When atomic Cl adsorbed on Ir(111), with a quarter layer of O in fcc hollows (2×2) (coverage 0.98 per nm²) is calculated with r2SCAN+rVV10, the min. d(Cl–Ir), adsorbate Cl to surface Ir is 2.29 Å.